DFT results

* Na2CdGe2Se6 (No. 9): r2SCAN+rVV10 average Bader volume per Na atom 10.7 Å^3, average Bader volume per Cd atom 21.1 Å^3, average Bader volume per Ge atom 15.2 Å^3, average Bader volume per Se atom 37.6 Å^3
* KBiZnTe3 (P21/m): r2SCAN+rVV10 average Bader volume per K atom 22.6 Å^3, average Bader volume per Bi atom 26.0 Å^3, average Bader volume per Zn atom 16.3 Å^3, average Bader volume per Te atom 45.9 Å^3
* BaY4Si3O13 (No. 173): r²SCAN average Bader volume per Ba atom 20.7 Å^3, average Bader volume per Y atom 12.7 Å^3, average Bader volume per Si atom 2.8 Å^3, average Bader volume per O atom 14.6 Å^3
* K2Be2Si3O9 (No. 14): r²SCAN average Bader volume per K atom 19.6 Å^3, average Bader volume per Be atom 1.4 Å^3, average Bader volume per Si atom 2.8 Å^3, average Bader volume per O atom 16.9 Å^3
* Cd4Te3Se (P-43m): r2SCAN+rVV10 average Bader volume per Cd atom 24.0 Å^3, average Bader volume per Te atom 44.0 Å^3, average Bader volume per Se atom 36.0 Å^3
* tungsten(IV) oxide (WO2) (No. 136): r2SCAN+U average Bader volume per W atom 11.3 Å^3, average Bader volume per O atom 11.9 Å^3
* V2O(BO3) (No. 14): r2SCAN+U average Bader volume per V atom 8.8 Å^3, average Bader volume per B atom 1.5 Å^3, average Bader volume per O atom 12.3 Å^3
* NiPtCuAl (F-43m): r²SCAN average Bader volume per Ni atom 12.9 Å^3, average Bader volume per Pt atom 22.0 Å^3, average Bader volume per Cu atom 10.5 Å^3, average Bader volume per Al atom 5.2 Å^3
* Cr2RhC (No. 160): r²SCAN average Bader volume per Cr atom 9.0 Å^3, average Bader volume per Rh atom 16.7 Å^3, average Bader volume per C atom 9.2 Å^3
* Zr2Ni3PtSi4 (No. 115): r²SCAN average Bader volume per Zr atom 13.8 Å^3, average Bader volume per Ni atom 14.1 Å^3, average Bader volume per Pt atom 21.9 Å^3, average Bader volume per Si atom 12.3 Å^3
* NH4BH4 (No. 28): r2SCAN+rVV10 average Bader volume per N atom 14.7 Å^3, average Bader volume per H atom 6.1 Å^3, average Bader volume per B atom 3.6 Å^3
* BaLa5Te6 (No. 12): r2SCAN+rVV10 average Bader volume per Ba atom 27.4 Å^3, average Bader volume per La atom 25.2 Å^3, average Bader volume per Te atom 44.3 Å^3